Computed values

amorphous In-Ga-Zn oxide (In:Ga:Zn = 1:3:6), O atom (bonded to 1 Ga and 3 Zn at 1.81 to 2.36 Å), defect-free, quenched sample 5 | r2SCAN (remark: such values missed their lab check; a learned potential made the glass) | quadrupole coupling C_Q of ¹⁷O: 4.15 MHz | field-gradient asymmetry η: 0.45
am-In$_2$O$_3$, O atom (bonded to 4 In; 2.74 Å from the defect) at an O vacancy (charge 0; the missing O was bonded to 4 In; nearest metals In at 1.9 Å, In at 2.0 Å, In at 2.4 Å, In at 2.5 Å and In at 3.6 Å) | r2SCAN (remark: such values missed their lab check; a learned potential made the glass; it may ionize in a larger cell; the sign means little, as η is near 1) | quadrupole coupling C_Q of ¹⁷O: -1.85 MHz | field-gradient asymmetry η: 0.90
In-Ga-Zn oxide (amorphous, 2:3:1 metal atomic ratio), O atom (bonded to 2 Ga and 1 Zn at 1.82 to 2.09 Å), quenched sample no. 5, free of defects | HSE06 on r²SCAN geometries (remark: such values missed their lab check; a learned potential made the glass) | quadrupole coupling C_Q of ¹⁷O: 5.00 MHz
amorphous InGaO_x (In/Ga = 1/5), O atom (bonded to 3 Ga; 3.85 Å from the defect) at interstitial H (charge -1; as a hydroxyl; nearest metals Ga at 2.4 Å, Ga at 2.5 Å, Ga at 2.5 Å, Ga at 2.7 Å and Ga at 2.8 Å) | r2SCAN (remark: such values missed their lab check; a learned potential made the glass; metals trap two of the electrons, and in HSE06 such forms are almost never as stable as charge +1) | quadrupole coupling C_Q of ¹⁷O: 5.21 MHz | field-gradient asymmetry η: 0.32
amorphous InZnO_x (In/Zn = 1/2), O atom (bonded to 3 In and 1 Zn; 3.57 Å from the defect) at interstitial H (charge +1; as a hydroxyl; nearest metals Zn at 2.3 Å, Zn at 2.5 Å, In at 2.7 Å, In at 2.7 Å and In at 2.7 Å) | LAK on r²SCAN geometries (remark: such values missed their lab check; a learned potential made the glass; the sign means little, as η is near 1) | quadrupole coupling C_Q of ¹⁷O: -1.71 MHz
In-Ga-Zn oxide (amorphous, 10:1:1 metal atomic ratio), O atom (bonded to 3 In at 2.07 to 2.12 Å) (the lower in coupling of 2 such), quenched sample no. 6, free of defects | HSE06 on r²SCAN geometries (remark: such values missed their lab check; a learned potential made the glass; the sign means little, as η is near 1) | quadrupole coupling C_Q of ¹⁷O: -5.15 MHz
am-InGaZnO$_4$, O atom (bonded to 2 In and 1 Ga; 3.43 Å from the defect) at interstitial H (charge +1; as a hydroxyl; nearest metals Ga at 2.5 Å, Ga at 2.5 Å, In at 2.8 Å, In at 2.8 Å and Ga at 3.2 Å) | LAK on r²SCAN geometries (remark: such values missed their lab check; a learned potential made the glass; includes a lasting rearrangement of the glass) | quadrupole coupling C_Q of ¹⁷O: 4.62 MHz
amorphous GaZnO_x (Ga/Zn = 1/2), O atom (neighbours Zn at 1.93 Å (which has 4 O), Zn at 1.97 Å (4 O), Zn at 2.14 Å (5 O), Zn at 2.24 Å (4 O); 2.74 Å from the defect) at interstitial H (charge -1; as H on metal; nearest metals Zn at 1.6 Å, Zn at 1.7 Å, Zn at 2.3 Å, Zn at 2.5 Å and Ga at 2.9 Å) | r2SCAN (remark: such values missed their lab check; a learned potential made the glass; usually not the lowest form at this charge; the sign means little, as η is near 1) | quadrupole coupling C_Q of ¹⁷O: 2.36 MHz | field-gradient asymmetry η: 0.92
amorphous InZnO_x (In/Zn = 5/1), O atom (bonded to 2 In and 1 Zn; to 2 In and 2 Zn without the defect; 2.63 Å from the defect) at an O vacancy holding two H (charge +2; as one H on metal and a hydroxyl; the missing O was bonded to 3 In; nearest metals In at 2.0 Å, In at 2.3 Å, In at 2.7 Å, Zn at 2.8 Å and In at 3.5 Å) | r2SCAN (remark: such values missed their lab check; a learned potential made the glass; the sign means little, as η is near 1) | quadrupole coupling C_Q of ¹⁷O: 1.79 MHz | field-gradient asymmetry η: 0.99
amorphous GaZnO_x (Ga/Zn = 5/1), O atom (bonded to 3 Ga and 1 Zn; 3.34 Å from the defect) at an O vacancy holding two H (charge 0; as two H on metals; the missing O was bonded to 3 Ga; nearest metals Ga at 1.7 Å, Ga at 1.9 Å, Ga at 2.1 Å, Zn at 2.9 Å and Ga at 3.0 Å) | HSE06 on r²SCAN geometries (remark: such values missed their lab check; a learned potential made the glass) | quadrupole coupling C_Q of ¹⁷O: 3.05 MHz
amorphous In-Ga-Zn oxide (In:Ga:Zn = 3:2:1), O atom (bonded to 2 In, 1 Ga and 1 Zn; 3.49 Å from the defect) at an O vacancy with one H 2.3 Å away (charge -1; as H on metal; the missing O was bonded to 2 In and 2 Ga; the metals nearest to the vacant site are In at 1.8 Å, Ga at 2.2 Å, In at 2.4 Å, Ga at 2.4 Å and In at 2.8 Å) | LAK on r²SCAN geometries (remark: such values missed their lab check; a learned potential made the glass; metals trap two of the electrons, and in HSE06 such forms are almost never as stable as charge +1; the sign means little, as η is near 1) | quadrupole coupling C_Q of ¹⁷O: 2.14 MHz
amorphous In-Zn oxide (In:Zn = 2:1), O atom (bonded to 3 In and 1 Zn at 2.04 to 2.28 Å) (the higher in coupling of 2 such), defect-free, quenched sample 7 | HSE06 on r²SCAN geometries (remark: such values missed their lab check; a learned potential made the glass) | quadrupole coupling C_Q of ¹⁷O: 2.69 MHz
amorphous InGaO_x (In/Ga = 2/1), O atom (bonded to 3 In; 3.84 Å from the defect) at an O vacancy (charge 0; the missing O was bonded to 2 In and 1 Ga; nearest metals Ga at 1.6 Å, In at 1.9 Å, In at 2.6 Å, Ga at 3.1 Å and In at 3.6 Å) | HSE06 on r²SCAN geometries (remark: such values missed their lab check; a learned potential made the glass) | quadrupole coupling C_Q of ¹⁷O: 6.98 MHz
In-Ga-Zn oxide (amorphous, 5:1:3 metal atomic ratio), O atom (bonded to 2 In and 2 Zn; 2.92 Å from the defect) at two interstitial H from a split H2 (charge 0; as one H on metal and a hydroxyl; the metals nearest to either H are Zn at 1.7 Å, Zn at 2.0 Å, In at 2.5 Å, In at 2.6 Å and In at 2.6 Å) | LAK on r²SCAN geometries (remark: such values missed their lab check; a learned potential made the glass) | quadrupole coupling C_Q of ¹⁷O: 3.43 MHz
In-Ga-Zn oxide (amorphous, 1:1:4 metal atomic ratio), O atom (bonded to 1 In, 1 Ga and 1 Zn; 3.12 Å from the defect) at interstitial H (charge -1; as H on metal; nearest metals Zn at 1.6 Å, Zn at 1.7 Å, Ga at 3.0 Å, Ga at 3.1 Å and Zn at 3.6 Å) | r2SCAN (remark: such values missed their lab check; a learned potential made the glass; usually not the lowest form at this charge) | quadrupole coupling C_Q of ¹⁷O: 5.20 MHz | field-gradient asymmetry η: 0.76
In-Ga-Zn oxide (amorphous, 1:3:2 metal atomic ratio), O atom (bonded to 1 Ga and 2 Zn; 2.94 Å from the defect) at interstitial H (charge -1; as a hydroxyl; nearest metals Ga at 2.3 Å, Zn at 2.5 Å, Zn at 3.0 Å, In at 3.2 Å and Zn at 3.4 Å) | LAK on r²SCAN geometries (remark: such values missed their lab check; a learned potential made the glass; metals trap two of the electrons, and in HSE06 such forms are almost never as stable as charge +1) | quadrupole coupling C_Q of ¹⁷O: 4.48 MHz
amorphous In-Zn oxide (In:Zn = 1:5), O atom (bonded to 4 Zn; 2.96 Å from the defect) at interstitial H (charge -1; as a hydroxyl; nearest metals Zn at 2.4 Å, Zn at 2.4 Å, Zn at 2.5 Å, Zn at 2.6 Å and Zn at 2.6 Å) | LAK on r²SCAN geometries (remark: such values missed their lab check; a learned potential made the glass; it may ionize in a larger cell; metals trap two of the electrons, and in HSE06 such forms are almost never as stable as charge +1; includes a lasting rearrangement of the glass) | quadrupole coupling C_Q of ¹⁷O: -2.08 MHz
amorphous Ga2O3, O atom (bonded to 3 Ga; 3.54 Å from the defect) at an O vacancy holding one H (charge -1; as H on metal; the missing O was bonded to 3 Ga; nearest metals Ga at 1.4 Å, Ga at 1.7 Å, Ga at 2.1 Å, Ga at 3.1 Å and Ga at 3.5 Å) | r2SCAN (remark: such values missed their lab check; a learned potential made the glass; metals trap two of the electrons) | quadrupole coupling C_Q of ¹⁷O: 5.32 MHz | field-gradient asymmetry η: 0.79
amorphous GaZnO_x (Ga/Zn = 1/1), O atom (bonded to 2 Ga and 1 Zn; 3.77 Å from the defect) at interstitial H (charge -1; as a hydroxyl; nearest metals Ga at 2.5 Å, Zn at 2.6 Å, Zn at 2.7 Å, Ga at 2.7 Å and Ga at 3.6 Å) | LAK on r²SCAN geometries (remark: such values missed their lab check; a learned potential made the glass; metals trap two of the electrons; includes a lasting rearrangement of the glass) | quadrupole coupling C_Q of ¹⁷O: 5.31 MHz
In-Ga-Zn oxide (amorphous, 3:1:2 metal atomic ratio), O atom (bonded to 3 In and 1 Zn; 2.89 Å from the defect) at an O vacancy (charge 0; the missing O was bonded to 3 In and 1 Ga; nearest metals In at 1.5 Å, Ga at 1.8 Å, In at 2.3 Å, In at 2.4 Å and Zn at 3.0 Å) | r2SCAN (remark: such values missed their lab check; a learned potential made the glass; it may ionize in a larger cell) | quadrupole coupling C_Q of ¹⁷O: -3.38 MHz | field-gradient asymmetry η: 0.40
amorphous In-Ga oxide (In:Ga = 1:2), O atom (bonded to 3 In and 1 Ga; 3.06 Å from the defect) at interstitial H (charge -1; as H on metal; nearest metals Ga at 1.7 Å, In at 1.9 Å, Ga at 3.1 Å, Ga at 3.2 Å and In at 3.2 Å) | r2SCAN (remark: such values missed their lab check; a learned potential made the glass; usually not the lowest form at this charge; includes a lasting rearrangement of the glass) | quadrupole coupling C_Q of ¹⁷O: -1.05 MHz | field-gradient asymmetry η: 0.46
In-Ga-Zn oxide (amorphous, 1:4:1 metal atomic ratio), O atom (bonded to 3 Ga; 3.61 Å from the defect) at interstitial H (charge +1; as a hydroxyl; nearest metals Ga at 2.4 Å, Ga at 2.4 Å, Ga at 2.7 Å, In at 3.1 Å and Ga at 3.1 Å) | HSE06 on r²SCAN geometries (remark: such values missed their lab check; a learned potential made the glass; the sign means little, as η is near 1) | quadrupole coupling C_Q of ¹⁷O: 3.42 MHz
amorphous GaZnO_x (Ga/Zn = 2/1), O atom (bonded to 3 Ga; 3.80 Å from the defect) at interstitial H (charge +1; as a hydroxyl; nearest metals Ga at 2.2 Å, Ga at 2.4 Å, Ga at 2.6 Å, Ga at 3.1 Å and Zn at 3.3 Å) | LAK on r²SCAN geometries (remark: such values missed their lab check; a learned potential made the glass) | quadrupole coupling C_Q of ¹⁷O: 5.58 MHz
In-Ga-Zn oxide (amorphous, 2:1:2 metal atomic ratio), O atom (bonded to 2 In and 2 Zn; 3.09 Å from the defect) at interstitial H (charge -1; as H on metal; nearest metals In at 1.8 Å, In at 2.2 Å, Ga at 2.7 Å, Zn at 2.8 Å and Ga at 2.9 Å) | r2SCAN (remark: such values missed their lab check; a learned potential made the glass; usually not the lowest form at this charge) | quadrupole coupling C_Q of ¹⁷O: -1.71 MHz | field-gradient asymmetry η: 0.49